Computed values

Crystal & Case & Functional & Remark & Result \\
\hline
α-Al$_2$O$_3$ (0001) (hydroxylated, bridging OH: 15.3 nm⁻²) & C atom (in a molecule with no bond to the surface; bonded to 3 H and C; one of 3 alike) of intact adsorbed (3-aminopropyl)triethoxysilane, surface concentration Γ = 0.73 nm⁻² & PBEsol ΔSCF on r2SCAN+rVV10 geometries & its lab check passed, but had no case like this & binding energy E$_b$ of the carbon 1s level with respect to the vacuum level of the surface without adsorbates (calibrated to one measured line) 290.03 eV \\
adsorbate-free Al(111) & C atom (in CO; bonded to O, and to Al of the surface) of the adsorbed product of the step Ni(CO)4 → Ni(CO)3* + CO*, surface concentration Γ = 0.91 nm⁻² & r2SCAN ΔSCF on r2SCAN+rVV10 geometries & its lab check passed, but had no case like this; the product may have lower forms & C 1s core-level binding energy (CLBE, Fermi-level reference, aligned to one measured peak) 285.75 eV \\
bare Cu(111) & C atom (bonded to 2 H, N and C) of intact adsorbed HNEtMe, coverage 1.14 per nm² & PBEsol ΔSCF on r2SCAN+rVV10 geometries & its lab check passed, but had no case like this; the hole is probably overscreened in this small cell & C 1s core-level binding energy (CLBE, Fermi-level reference, aligned to one measured peak) 285.87 eV \\
α-cristobalite SiO2(101) with 4.9 Cl per nm² & C atom (in C2H6Al; bonded to 3 H and Al; one of 2 alike) of reacted AlMe3 (split into C2H6AlCl (with Cl from the slab, with no bond to the surface) and CH3 (on Si)), coverage 0.61 per nm² & PBEsol ΔSCF on r2SCAN+rVV10 geometries & its lab check passed, but had no case like this; other products may be lower & binding energy E$_b$ of the carbon 1s level with respect to the vacuum level of the surface without adsorbates (calibrated to one measured line) 289.08 eV \\
bare Si0.5Ge0.5(100), with buckled dimers (p(2×2)) & C atom (in C9H17HfN2; bonded to H, 2 C and Hf; one of 5 alike) of reacted HfCp(NMe2)3 (split into C9H17HfN2 (on Ge) and C2H6N (on Si)), coverage 0.82 per nm² & HSE06 ΔSCF on r2SCAN+rVV10 geometries & its lab check passed, but had no case like this; one random arrangement of the alloy; other products may be lower & binding energy E$_b$ of the carbon 1s level with respect to the vacuum level of the surface without adsorbates (calibrated to one measured line) 289.88 eV \\
fluorinated (111) surface of cubic bixbyite Y$_2$O$_3$ with 3.1 bridging F atoms per nm² & C atom (in C5HF6O2; bonded to O and 2 C; one of 2 alike) of reacted hexafluoroacetylacetone (enol) (split into C5HF6O2 (on Y) and H (on O)), surface concentration Γ = 0.52 nm⁻² & HSE06 ΔSCF on r2SCAN+rVV10 geometries & its lab check passed, but had no case like this; other products may be lower; less sure, as electrons probably drifted into a level that the hole pulls down & binding energy E$_b$ of the carbon 1s level with respect to the vacuum level of the surface without adsorbates (calibrated to one measured line) 292.79 eV \\
hydroxylated wurtzite ZnO(0001) (5.6 bridging OH/nm²) & C atom (in C2H5OZn; bonded to 3 H and C) of the adsorbed product of the step O-ZnEt* + N2O → O-Zn(OEt)* + N2 (earlier: ZnEt2 binds at O-H and loses Et as C2H6), surface concentration Γ = 0.92 nm⁻² & HSE06 ΔSCF on r2SCAN+rVV10 geometries & its lab check passed, but had no case like this; the slab has an unscreened polarization field; the slab's own field lowers the top's lines by roughly 0.2 eV against the substrate's; the product may have lower forms & binding energy E$_b$ of the carbon 1s level with respect to the vacuum level of the surface without adsorbates (calibrated to one measured line) 288.01 eV \\
bare monoclinic HfO2(-111) & C atom (bonded to H and 3 F) of intact adsorbed CHF3, coverage 0.76 per nm² & HSE06 ΔSCF on r2SCAN+rVV10 geometries & its lab check passed, but had no case like this; less sure, as electrons probably drifted into a level that the hole pulls down & binding energy E$_b$ of the carbon 1s level with respect to the vacuum level of the surface without adsorbates (calibrated to one measured line) 298.18 eV \\
clean anatase TiO$_2$(101) & C atom (bonded to 3 H and C; one of 2 alike) of intact adsorbed acetone, surface concentration Γ = 0.86 nm⁻² & r2SCAN ΔSCF on r2SCAN+rVV10 geometries & - & binding energy E$_b$ of the carbon 1s level with respect to the vacuum level of the surface without adsorbates (calibrated to one measured line) 291.10 eV \\
hydroxylated monoclinic ZrO$_2$(-111) surface (4.5 bridging OH/nm²) & C atom (bonded to 2 H, C and Al, and to Zr of the surface) of intact adsorbed AlEt3, surface concentration Γ = 0.75 nm⁻² & PBEsol ΔSCF on r2SCAN+rVV10 geometries & its lab check passed, but had no case like this; a bond of the surface opens & binding energy E$_b$ of the carbon 1s level with respect to the vacuum level of the surface without adsorbates (calibrated to one measured line) 288.22 eV \\
(10-10)-oriented GaN whose outermost Ga atoms each carry one OH and whose outermost N atoms each carry one H & C atom (in C8H25HfN4; bonded to 3 H and N; one of 8 alike) of reacted Hf(NMe2)4 (split into C6H18HfN3 (on O) and C2H7N (with H from the slab, with no bond to the surface)), surface concentration Γ = 1.01 nm⁻² & HSE06 ΔSCF on r2SCAN+rVV10 geometries & its lab check passed, but had no case like this; other products may be lower & binding energy E$_b$ of the carbon 1s level with respect to the vacuum level of the surface without adsorbates (calibrated to one measured line) 289.98 eV \\
adsorbate-free Pt(111) & C atom (in C11H10Co2O5; bonded to O and Co; C-O 1.14 Å, C-Co 1.75 Å) of the adsorbed product of the step CCTBA → CO* + C11H10Co2O5* (CCTBA dissociates at its Co-C bond), surface concentration Γ = 0.94 nm⁻² & r2SCAN ΔSCF on r2SCAN+rVV10 geometries & its lab check passed, but had no case like this; the program warned about the relaxation's electronic state; the product may have lower forms & C 1s core-level binding energy (CLBE, Fermi-level reference, aligned to one measured peak) 285.80 eV \\
(111) surface of TiN with a full oxygen overlayer where the next nitrogen layer would lie and hydrogen on every third oxygen atom & C atom (in C2H5Zn; bonded to 2 H, C and Zn) of the adsorbed product of the step O-H* + ZnEt2 → O-ZnEt* + C2H6, surface concentration Γ = 1.08 nm⁻² & r2SCAN ΔSCF on r2SCAN+rVV10 geometries & its lab check passed, but had no case like this; an idealized termination; the product may have lower forms; the hole is probably overscreened in this small cell & C 1s core-level binding energy (CLBE, Fermi-level reference, aligned to one measured peak) 284.60 eV \\
bare, unpassivated (110) NiAl & C atom (bonded to 2 C and O) of intact adsorbed phenol, surface concentration Γ = 1.08 nm⁻² & RPBE ΔSCF on r2SCAN+rVV10 geometries & its lab check passed, but had no case like this & C 1s core-level binding energy (CLBE, Fermi-level reference, aligned to one measured peak) 286.24 eV \\
Si(100)-(2×1):H,OH with one of each on every dimer and all OH along the same edge of the row & C atom (in a molecule with no bond to the surface; bonded to H, C and N; C-C 1.37 Å, C-N 1.38 Å) of intact adsorbed imidazole, surface concentration Γ = 0.85 nm⁻² & r2SCAN ΔSCF on r2SCAN+rVV10 geometries & the surface is metastable, as it has a lower form & binding energy E$_b$ of the carbon 1s level with respect to the vacuum level of the surface without adsorbates (calibrated to one measured line) 290.68 eV \\
diamond(100)-(2×1), with one H on each dimer atom & surface C atom (bonded to 3 C, and to O of the adsorbate; level with the adsorbate-free surface's top heavy atom) beside reacted atomic O (turned into OH (with H from the slab, on C)), surface concentration Γ = 0.99 nm⁻² & HSE06 ΔSCF on r2SCAN+rVV10 geometries & other products may be lower & binding energy E$_b$ of the carbon 1s level with respect to the vacuum level of the surface without adsorbates (calibrated to one measured line) 289.97 eV; C 1s relative binding energy (substrate line set to zero) 1.64 eV \\
adsorbate-free Ru(0001) & C atom (bonded to H and 2 C, and to 2 Ru of the surface) of intact adsorbed ZrCp(NMe2)3, surface concentration Γ = 0.99 nm⁻² & PBEsol ΔSCF on r2SCAN+rVV10 geometries & its lab check passed, but had no case like this; partly dissociated, with a bond stretched by over 18% & C 1s core-level binding energy (CLBE, Fermi-level reference, aligned to one measured peak) 284.49 eV \\
adsorbate-free Ta(110) & C atom (in C2H6N; bonded to 3 H and N; one of 2 alike) of the adsorbed product of the step Ti(NMe2)4 → Ti(NMe2)3* + NMe2*, surface concentration Γ = 0.81 nm⁻² & PBEsol ΔSCF on r2SCAN+rVV10 geometries & its lab check passed, but had no case like this; the product may have lower forms & C 1s core-level binding energy (CLBE, Fermi-level reference, aligned to one measured peak) 285.39 eV \\
bare GaAs(110) & C atom (bonded to H, 2 C and Hf; one of 5 alike) of intact adsorbed HfCp(NMe2)3, coverage 0.74 per nm² & HSE06 ΔSCF on r2SCAN+rVV10 geometries & its lab check passed, but had no case like this & binding energy E$_b$ of the carbon 1s level with respect to the vacuum level of the surface without adsorbates (calibrated to one measured line) 289.96 eV \\
hydroxylated rutile SnO$_2$(110) with surface densities of 4.7 terminal and 4.7 bridging OH per nm² & C atom (in C2H6GaO; bonded to 3 H and C) of the adsorbed product of the step O-GaEt2* + H2O → O-GaEt(OH)* + C2H6 (earlier: GaEt3 binds at O-H and loses Et as C2H6), surface concentration Γ = 0.78 nm⁻² & PBEsol ΔSCF on r2SCAN+rVV10 geometries & its lab check passed, but had no case like this; the product may have lower forms & binding energy E$_b$ of the carbon 1s level with respect to the vacuum level of the surface without adsorbates (calibrated to one measured line) 289.75 eV \\
pristine (0001) facet of β-phase Si$_3$N$_4$ & C atom (bonded to O and Mo, and to N of the surface; one of 2 alike) of intact adsorbed Mo(CO)6, surface concentration Γ = 0.67 nm⁻² & r2SCAN ΔSCF on r2SCAN+rVV10 geometries & its lab check passed, but had no case like this; the surface is metastable, as it has a lower form; at best metastable, as a reacted form is lower; less sure, as electrons probably drifted into a level that the hole pulls down & binding energy E$_b$ of the carbon 1s level with respect to the vacuum level of the surface without adsorbates (calibrated to one measured line) 292.46 eV \\
bare, unpassivated (110) InP & C atom (in C2H5Zn; bonded to 3 H and C) of the adsorbed product of the step ZnEt2 → ZnEt* + Et*, surface concentration Γ = 0.68 nm⁻² & r2SCAN ΔSCF on r2SCAN+rVV10 geometries & its lab check passed, but had no case like this; the product may have lower forms & binding energy E$_b$ of the carbon 1s level with respect to the vacuum level of the surface without adsorbates (calibrated to one measured line) 289.64 eV \\
Ge(100)-(2×1), with one H on each dimer atom & C atom (in C2H5Zn; bonded to 2 H, C and Zn) of the adsorbed product of the step Ge-H* + ZnEt2 → Ge-ZnEt* + C2H6, coverage 0.78 per nm² & r2SCAN ΔSCF on r2SCAN+rVV10 geometries & its lab check passed, but had no case like this; the product may have lower forms & binding energy E$_b$ of the carbon 1s level with respect to the vacuum level of the surface without adsorbates (calibrated to one measured line) 288.39 eV \\
amorphous Ta$_2$O$_5$ with 4.7 OH groups/nm² & C atom (in C9H24N3Zr; bonded to 3 H and C; one of 3 alike) of the adsorbed product of the step O-H* + Zr(NEtMe)4 → O-Zr(NEtMe)3* + HNEtMe, surface concentration Γ = 0.79 nm⁻² & PBEsol ΔSCF on r2SCAN+rVV10 geometries & its lab check passed, but had no case like this; one small patch, and a learned potential made the glass; the surface is metastable, as it has a lower form; the product may have lower forms & binding energy E$_b$ of the carbon 1s level with respect to the vacuum level of the surface without adsorbates (calibrated to one measured line) 289.36 eV \\